First-principles data

orthorhombic Ga2AlAs3 (gallium aluminum arsenide) (Cmc21, no. 36) / PBEsol (remark: doubtful) / ε(0) 14
Sc2NiAs (Amm2), -1% biaxial strain in the (001) plane / PBEsol+DMFT / largest persistent d-electron local moment in the paramagnet 0.049 μB / largest equal-time local magnetic moment of any d shell 1.018 μB / ratio of the quasiparticle effective mass to the band mass 1.069
tetragonal intermetallic Ti2RuCu (P4/mmm, no. 123) / HSE06 / formation enthalpy -0.5 eV atom⁻¹
tetragonal intermetallic YHfZn4 (P4/mmm, no. 123) / PET-OMAD-S (machine-learned potential) / bulk elastic modulus 85 GPa
orthorhombic intermetallic Ti5Al (Cmmm, no. 65) / PBEsol / V/N 16 A^3/atom
tetragonal intermetallic V2MoAu (P4/mmm, no. 123) / r2SCAN (remark: doubtful) / ρλ figure of merit for c-axis transport 7.941 10⁻¹⁶ Ω m²
orthorhombic RuW2C2N (Amm2, no. 38) / PBEsol / DOS within ~0.2 eV of E_F 0.297 states/eV per atom / ħω_p (directional average) 3.381 eV / direction-averaged ρλ 18.37 10⁻¹⁶ Ω m²
monoclinic Sr4GeSeI2 (P2/m, no. 10), cell parameters taken from Sr4GeTeI2 / PBEsol / lowest q = 0 optical phonon frequency ν_opt (minus sign if imaginary) 39.49 1/cm
cubic intermetallic Sr2Pb (Fm-3m, no. 225) / HSE06 / calculated electronic band gap 0.8 eV
orthorhombic intermetallic Zr3In (Pmmm, no. 47) / HISS / lowest q = 0 optical phonon frequency ν_opt (minus sign if imaginary) 109.9 1/cm
trigonal ZrTi2Ni3Si3 (zirconium titanium nickel silicide) (P3m1, no. 156), (0001)-plane biaxial strain: +1.5% / PBEsol (remark: doubtful) / average high-frequency dielectric constant 21.28 / polarization-averaged long-wavelength refractive index 4.613
Rh3Pt6ZnCd2 (C2/m) / r2SCAN / crystal density 16.12 g/cc / average distance from each atom to its closest neighbor 2.740 angstrom / a-axis lattice constant 7.883 angstrom / unit-cell edge length b 7.813 angstrom / lattice parameter c 6.242 angstrom / ∠(a, c) of the conventional cell 108.6 °
Ni7Cu (Fm-3m), on the lattice of Pd7Cu / PBEsol+SOC / total magnetic moment per atom 0.6 μB/atom
Zn2SSe (P-4m2), at 4.5 GPa / HSE06 (remark: without LO-TO splitting) / ω_max(Γ) 338 1/cm
cubic ScIr3C (scandium iridium carbide) (Pm-3m, no. 221) / PBEsol / Voigt-Reuss-Hill Poisson ratio ν_VRH 0.364 / polycrystalline longitudinal elastic wave velocity v_l 5.040 km/s / transverse acoustic velocity v_T in polycrystalline form 2.334 km/s / Debye temperature from elastic constants 326.7 K
monoclinic Ca6Se3O2 (C2/m, no. 12), (001)-plane biaxial strain: -1% / PBEsol / V/N 22 A^3/atom